{"formula": "vapor-phase ligand metathesis of TaH(CH3O)4 with AlH3 giving TaH2(CH3O)3 and AlH2(CH3O)", "xc": "PW6B95-D3(BJ)//ωB97X-D3(BJ)", "remark": "not checked against measurements", "H(products) − H(reactants) at 298 K [kJ/mol]": 11.3}
{"formula": "Nb(110) with 0.8×10¹⁴ cm⁻² F adsorbed on the terrace", "case": "etch step *NbF4 + *F → NbF5(g) (the Nb is an adatom, and takes F from the terrace), lateral cell area of 1.23 nm²", "xc": "rev-vdW-DF2//r2SCAN+rVV10", "remark": "not checked against measurements; the product is barely a minimum", "reaction energy excluding product desorption [eV]": 0.73, "energy of the desorbed gaseous product relative to its adsorbed state [eV]": 2.65}
{"formula": "gaseous TiCl3(OEt)", "case": "name: trichloro(ethoxo)titanium", "xc": "ωB97M-V//ωB97X-D3(BJ)", "remark": "not checked against measurements; unsure, as CCSD(T) disagrees", "EA_adiab [eV]": 2.41, "VDE (anion) [eV]": 3.00}
{"formula": "In on Al's site near the interface of amorphous Al2O3 on bixbyite In2O3(001)", "case": "0.9 Å into the amorphous Al2O3 from interface 1, at a site bonded to 4 O", "xc": "r²SCAN", "remark": "one site in one model; shallow levels aren't counted", "charge state stable throughout the bixbyite In2O3 bandgap [e]": 0.00}
{"formula": "an extra Br atom in amorphous Ti42Si8N50", "case": "in one cell, at the most stable site, with nearby atoms Ti 2.53, Ti 2.61, Ti 2.65, N 2.80, Ti 2.81 Å away, without zero-point energy", "xc": "PBEsol on rescaled r2SCAN geometries", "remark": "not checked against measurements; the glass itself settled at a site, which makes this unsure; a cell of the glass isn't fully settled; a most stable site has a host atom moved to another place, and a lower one may have been missed; a learned potential made the glass", "absorption energy per atom at the most stable site relative to Br2 gas [eV]": -1.56}
{"formula": "W(CO)6 on clean GaAs(110)", "case": "non-dissociative adsorption, θ = 0.74 nm⁻²", "xc": "ωB97M-V//r2SCAN+rVV10", "remark": "the same calculation in r2SCAN+rVV10 missed its lab check", "adsorption energy, defined as E(adsorbate/surface) − E(surface) − E(free adsorbate) [eV]": -0.68}
{"formula": "HfO2 (hafnium oxide)", "sg": "Pca2_1", "case": "O_i-Si_Hf associate, charge +2, at a 3-fold site of O, C1 symmetry, local vibrational mode: the highest of 4, an asymmetric O-O-Si stretch", "xc": "r²SCAN", "mode kinetic-energy fraction on the defect's O with the smaller nearest O-O separation": 0.54, "normalised kinetic energy distribution (KED) weight in the mode for a neighbouring O atom 1.46 Å away from the defect's O": 0.32, "fraction of the mode's kinetic energy localized on the defect's Si atom": 0.08, "share of the mode's kinetic energy on the defect's O with the longer distance to its nearest O": 0.02}
{"formula": "ferroelectric LiTaO3", "sg": "R3c", "case": "P_Ta", "xc": "r2SCAN with HSE06 band edges", "remark": "a further charge may be stable", "lowest stable defect charge state [e]": -2}
{"formula": "amorphous gallium-zinc oxide (1:1 Ga:Zn)", "case": "O atom (neighbours Ga at 1.82 Å (which has 4 O), Zn at 1.91 Å (4 O), Zn at 2.04 Å (4 O)), defect-free, melt-quenched sample 7, broadened by 1 eV, energy scale aligned to the experimental peak of ZnO", "xc": "r2SCAN with half a core hole", "remark": "such values missed their lab check; a learned potential made the glass", "O K-edge absorption onset at a cross section of 0.25 Mb [eV]": 532.00, "O K-edge XAS centroid (528–548 eV) [eV]": 538.83, "energy position of peak 1 of 2 in the O K-edge X-ray absorption near-edge structure [eV]": 537.0, "O K-edge XAS peak position (peak 2 of 2) [eV]": 544.2}
{"formula": "AlN (aluminum nitride)", "case": "H_i-Zr_Al associate, charge +1, spin 1/2, about Cs symmetry, nucleus: Al with 4 N at 1.88 to 1.90 Å, 3.92 Å from the atom with the most spin, mean of 2 alike", "xc": "DD-PBE0 on HSE06 geometries", "remark": "this charge is never the stable one; the isotropic part lacks core polarization", "isotropic ²⁷Al HFCC [MHz]": 25.6, "²⁷Al dipolar hyperfine coupling b (A∥ = a_iso + 2b) [MHz]": 3.19}
{"formula": "zircon-type HfSiO4", "case": "N_O-B_Si associate, charge +3, spin 1/2, about C1 symmetry, nucleus: Hf with 8 O at 2.06 to 2.59 Å, 3.37 Å from the atom with the most spin", "xc": "DD-PBE0 on HSE06 geometries", "remark": "the isotropic part lacks core polarization", "A_iso(¹⁷⁷Hf) [MHz]": 11.6, "axial part (A∥ − A_iso)/2 of the ¹⁷⁷Hf hyperfine tensor [MHz]": 1.67}
{"formula": "Co", "sg": "Fm-3m", "case": "[110] tensile deformation with full transverse and shear relaxation", "xc": "RPBE", "remark": "the same calculation in PBEsol missed its lab check; in PBEsol an instability sets in before the peak", "theoretical tensile strength, taken at the first true-stress peak [GPa]": 9.34}
{"formula": "otherwise clean (110)-oriented InAs surface", "case": "reaction C2H5* + H* → C2H6(g) (recombinative desorption) at two top atoms that face each other across a trough (In-C2H5 and As-H), 1.57 nm² slab cell", "xc": "transition-state theory on rev-vdW-DF2//r2SCAN+rVV10", "remark": "r2SCAN+rVV10 missed its lab check on barriers", "lg(k/s⁻¹) at 400 °C": 6.7, "lg(k/s⁻¹) at 550 °C": 7.7, "lg(k/s⁻¹) at 700 °C": 8.5}
{"formula": "OH⁻-mediated Si–O bond scission in the SiO2 model cluster Si(OH)F2-OSiH3 in water", "case": "explicit solvation by 6 further H2O, 1 mol dm⁻³ etchant, by an associative mechanism", "xc": "ωB97M-V/SMD//B3LYP-D4", "remark": "this method missed its lab check", "gas-phase electronic contribution to ΔG‡ at 25 °C [kJ/mol]": 23.0, "continuum solvation term of the activation Gibbs energy ΔG‡ at 25 °C [kJ/mol]": 45.0, "contribution of the zero-point energy change to the free energy of activation at 25 °C [kJ/mol]": -5.6, "thermal enthalpy term ΔH‡_therm of the Gibbs energy of activation at 25 °C [kJ/mol]": -3.1, "-TΔS term in the Gibbs free energy barrier at 25 °C [kJ/mol]": 5.8}
{"formula": "clean (010) face of orthorhombic NiSi (Pnma, shortest axis b)", "case": "C atom (bonded to H and 2 C) of intact adsorbed CpH, surface coverage 0.89 nm⁻²", "xc": "RPBE ΔSCF on r2SCAN+rVV10 geometries", "remark": "not checked against measurements; the thin slab distorts; the surface is metastable, as it has a lower form", "core-level C 1s binding-energy shift (relative to C bonded to H and 2 C in gaseous CpH, 1.35 and 1.46 Å from its heavy neighbours, after adding the adsorbate-free surface's work function) [eV]": -1.72}
{"formula": "excess Au atom in non-crystalline InGaZnO4", "case": "total charge +3, EF halfway between the band edges, sample mean over cells with the metal at each cell's lowest-energy site", "xc": "DD-PBE0 on r2SCAN geometries", "remark": "not checked against measurements; a learned potential made the glass", "E_sol vs. isolated Au atom [eV]": -1.96}
{"formula": "adsorbate-free β-Ga2O3(010)", "case": "As atom (in AsH2; bonded to 2 H, and to 2 Ga of the surface) of reacted AsH3 (split into AsH2 (on Ga) and H (on O)), surface coverage 0.73 nm⁻²", "xc": "r2SCAN ΔSCF on r2SCAN+rVV10 geometries", "remark": "not checked against measurements; the surface is metastable, as it has a lower form; other products may be lower", "As 3d5/2 binding energy shift relative to As bonded to 3 H in gas-phase AsH3 [eV]": -0.63, "initial-state term of ΔEB(As 3d5/2) relative to As attached to 3 H in AsH3 gas [eV]": 1.56, "final-state contribution to the As 3d5/2 core-level shift relative to As bonded to 3 H in gas-phase AsH3 [eV]": -2.19}
{"formula": "Pd2Si", "sg": "P-62m", "case": "free-standing 0.55 nm thick (0001) film, 3 atomic layers, both faces Pd/Si-terminated and cut 1.75 Å above the next Pd/Si layer, 300 K, current along [11-20]", "xc": "r²SCAN", "remark": "not checked against measurements", "conductivity relative to bulk at the same constant relaxation time": 1.48}
{"formula": "amorphous form of InGaZnO4", "case": "Ga atom (bonded to 4 O; 2.78 Å from the defect) at an O vacancy holding one H (charge -1; as H on metal; the missing O was bonded to 2 In and 1 Zn; nearest metals In at 1.8 Å, In at 1.9 Å, Zn at 2.2 Å, Ga at 2.8 Å and Ga at 3.0 Å)", "xc": "LAK on r2SCAN geometries", "remark": "such values missed their lab check; a learned potential made the glass; the structure isn't a minimum in HSE06; it may ionize in a larger cell; metals trap two of the electrons, and in HSE06 such forms are almost never as stable as charge +1", "quadrupole interaction constant C_Q of the ⁷¹Ga nucleus [MHz]": -8.7}
{"formula": "Ni replacing Ru at the coincidence heterointerface of RuAl(110) and the Si-terminated (111) face of 3C-SiC", "case": "A = 1.64 nm² per solute, coincidence lattice of 13:20 surface meshes, azimuthal rotation 16.1°, SiC strained by 0.8% and -1.3%", "xc": "r²SCAN", "remark": "not checked against measurements; an idealized interface, with no sites tried inside the SiC", "minimum segregation energy over all sites, relative to a substitutional site in bulk RuAl (negative if bound) [eV]": -0.19}
{"formula": "Y at the coincidence interface of Cu(111) with Al-terminated α-Al2O3(0001)", "case": "one solute atom per 0.72 nm², matched at 13:4 surface cells, rotated by 13.9°, Al2O3 strained by -4.2% and -4.2%", "xc": "RPBE", "remark": "not checked against measurements; an idealized interface, with no sites tried inside the Al2O3; the cell's two interfaces act on each other across the thin layer; a lower, rearranged form isn't counted", "segregation energy at the most stable site, relative to a substitutional site in bulk Cu (negative = favorable segregation) [eV]": -2.97}
{"formula": "ZrSSe (S-Zr-Se from the bottom) on SnSe2 bilayer midway between AbC AbC and AbC BcA stacking", "case": "stacking order: bottom → top, anions: uppercase, in-plane lattices: strained to match", "xc": "rev-vdW-DF2", "remark": "not checked against measurements", "electrostatic potential difference (vacuum above minus vacuum below) [mV]": -62.7}
{"formula": "alpha-Al2O3", "sg": "R-3c", "case": "Ta_i, charge +2, spin 1/2, about Ci symmetry, nucleus: O with 4 Al at 1.88 to 2.20 Å and 1 Ta at 2.11 Å, 2.11 Å from the atom with the most spin, mean of 2 alike", "xc": "DD-PBE0 on HSE06 geometries", "remark": "this charge is never the stable one; the sign means little, as η is near 1", "¹⁷O nuclear quadrupole coupling e²Qq/h [MHz]": -1.15}
{"formula": "GaN(0001) with H background coverage around the reaction site", "case": "reaction NH3(g) + C2H5* → NH2* + C2H6(g) (exchange with a surface group; the molecule's H atom bonds to the surface group's C atom, and the rest of the molecule stays on the surface) at a surface Ga atom, 0.75 ML H coverage, H on an adjacent Ga, 1.05 nm² surface cell", "xc": "HSE06-D3(BJ)//r2SCAN+rVV10", "remark": "not checked against measurements", "energy change from separated reactants to products still adsorbed on the surface [eV]": -0.67, "energy needed to release the adsorbed product into the gas phase [eV]": 0.08}